DFT results

Crystal, Space group, Theory, Result
BaFe2O7B2, R32, r2SCAN+U, avg. Bader charge (Ba) 1.68 e; avg. Bader charge (Fe) 1.89 e; avg. Bader charge (B) 2.42 e; avg. Bader charge (O) -1.47 e
Ba2ZnPuS5, Cmc21, r2SCAN+rVV10, avg. Bader charge (Ba) 1.49 e; avg. Bader charge (Zn) 0.90 e; avg. Bader charge (Pu) 1.94 e; avg. Bader charge (S) -1.16 e
Mg2CaSbN, P4/mmm, DFT (r2SCAN), avg. Bader charge (Ca) 1.37 e; avg. Bader charge (Mg) 1.64 e; avg. Bader charge (Sb) -2.26 e; avg. Bader charge (N) -2.39 e
intermetallic NbPdBi, I4/mmm, DFT (r2SCAN), avg. Bader charge (Nb) 0.80 e; avg. Bader charge (Pd) -0.77 e; avg. Bader charge (Bi) -0.03 e